DFT results

Compound	expt.	Functional	Remark	Result
film of MAX-phase Ti₂AlN(0001) on orthorhombic Ir₃Si₄(100)	-	r2SCAN+rVV10	-	W_sep 4.61 J m-2; shortest distance across the interface 2.29 Å; ΔΦ (film relative to the substrate) 0.10 eV
film of orthorhombic YSi(001) on cubic MgAl₂O₄(110)	-	r2SCAN+rVV10	this method failed a lab check: work of separation	W_sep 1.43 J m-2
film of orthorhombic TiGe₂(010) on CsCl-type TmTl(111)	-	r2SCAN+rVV10	-	W_sep 2.72 J m-2; shortest distance across the interface 2.79 Å; ΔΦ (film relative to the substrate) 1.55 eV
Ag(111) bonded to N-terminated MoN(11−20)	-	r2SCAN+rVV10	-	W_sep 1.07 J m-2; work of adhesion (capped at twice the metal surface energy) 1.07 J m-2; wetting angle 98 degrees; interfacial separation 1.63 Å
Li(110) on V-ended V3Si(111) (A15 structure)	-	r2SCAN+rVV10	-	W_sep 1.86 J m-2; wetting angle 0 degrees; interfacial separation 1.66 Å
Ni(111) on TiO2(101) (anatase structure)	Ni on TiO2: work of adhesion = 1.76 J/m² (liquid metal, sessile drop)	r2SCAN+rVV10	this method failed a lab check: a work of adhesion's change between two substrates	W_sep 1.12 J m-2; work of adhesion (capped at twice the metal surface energy) 1.12 J m-2; wetting angle 123 degrees
Pmn21 Cu2MgSiS4(010) on P42/nmc ZrO2(101)	-	r2SCAN+rVV10	-	W_sep 0.86 J m-2; shortest distance across the interface 2.04 Å; interface dipole 0.95 eV
Sn(100) bonded to LaGaO₃(100)	-	r2SCAN+rVV10	this method failed a lab check: a work of adhesion's change between two substrates	W_sep 0.89 J m-2; work of adhesion (capped at twice the metal surface energy) 0.89 J m-2
P212121 As2O5(110) on Fddd RuGa2(010)	-	r2SCAN+rVV10	-	W_sep 2.27 J m-2; shortest distance across the interface 1.85 Å; interface dipole 1.02 eV
Fm-3m PtSn2(111) on R-3 MgTiO3(0001)	-	r2SCAN+rVV10	this method failed a lab check: work of separation	W_sep 0.63 J m-2
film of fcc Au(100) on hexagonal CuScO₂(10-10)	-	r2SCAN+rVV10	this method failed a lab check: work of separation	W_sep 0.96 J m-2
film of α-Pt₂Si(101) on monoclinic V₂O₅(001)	-	r2SCAN+rVV10	this method failed a lab check: work of separation	W_sep 0.77 J m-2
film of tetragonal MgAs₄(100) on cubic SiGe(110)	-	r2SCAN+rVV10	-	W_sep 1.13 J m-2; shortest distance across the interface 2.34 Å; interface dipole -0.91 eV
film of tetragonal CuAl₂(101) on rhombohedral NiCl₂(0001)	-	r2SCAN+rVV10	this method failed a lab check: work of separation	W_sep 0.28 J m-2
film of cubic CdS(110) on orthorhombic ScAlO₃(100)	-	r2SCAN+rVV10	-	W_sep 0.69 J m-2; shortest distance across the interface 2.18 Å; interface dipole 0.75 eV
Ir(111) bonded to Li₂O(111)	-	r2SCAN+rVV10	this method failed a lab check: a work of adhesion's change between two substrates	W_sep 0.81 J m-2; work of adhesion (capped at twice the metal surface energy) 0.81 J m-2; wetting angle 136 degrees